First-principles data

According to ωB97M-V//r²SCAN+rVV10, the reaction Cl* + Hf(NEtMe)4 → NEtMe* + HfCl(NEtMe)3 (Hf(NEtMe)4 = tetrakis(ethylmethylamido)hafnium) on SiO2(101) (α-cristobalite, 4.9 surface Cl/nm²) (in-plane cell area 1.63 nm²) (remark: not checked against measurements; the gaseous product is hardly bound there) has a reaction energy (from the separated reactants to the adsorbed products) of -0.72 eV.
According to optB88-vdW//r²SCAN+rVV10, the reaction [C6H5N]H* + SiH2(NEt2)2 → [C6H5N]SiH2(NEt2)* + HNEt2 (SiH2(NEt2)2 = bis(diethylamino)silane) at a full inhibitor layer of aniline (bound by aniline → C6H6N* + ½ H2; 5.4 per nm²), less one molecule per cell, on bare Cu(111) (1.48 nm² cell) (remark: not checked against measurements) has a reaction energy (from the separated reactants to the adsorbed products) of 1.57 eV and a reaction energy (from the separated reactants to the separated products) of 1.35 eV.
At the HSE06-D3(BJ)//r²SCAN+rVV10 level, the reaction O-[C3H9Si]* + MoCl5 → O-MoCl4* + [C3H9Si]Cl at a full inhibitor layer of (dimethylamino)trimethylsilane (bound by SiMe3(NMe2) + H* → SiC3H9* + C2H7N; 2.7 per nm²), less one molecule per cell, on amorphous MoO3 with 4.1 × 10¹⁴ OH/cm² (model of Mo native oxide) (in-plane cell area 1.46 nm²) (remark: not checked against measurements; a product has no bond to the surface, and might desorb; a surface atom is drawn up, over an unknown barrier; its electronic state is in doubt; may be too low, as electrons probably enter the slab's coarsely sampled conduction band; one patch of a glass that a learned potential made; other bonds change too) shows a reaction energy (from the separated reactants to the adsorbed products) of -0.33 eV and a reaction energy (from the separated reactants to the separated products) of 0.37 eV.
According to ωB97M-V//r²SCAN+rVV10, the reaction Ru(PhEt)(Et-chd) → Ru(PhEt)* + Et-chd (Ru(PhEt)(Et-chd) = (1-ethyl-1,4-cyclohexadiene)(ethylbenzene)ruthenium) on a-Si3N4 with 4.3 F/nm² and 4.3 NH/nm² (in-plane cell area 1.16 nm²) (remark: not checked against measurements; its edge-sharing tetrahedra may be unusually reactive; one patch of a glass that a learned potential made; the slab has a lower form) has a reaction energy (from the separated reactants to the adsorbed products) of -0.26 eV, a reaction energy (from the separated reactants to the separated products) of 0.30 eV and a desorption energy of the gaseous product of 0.55 eV.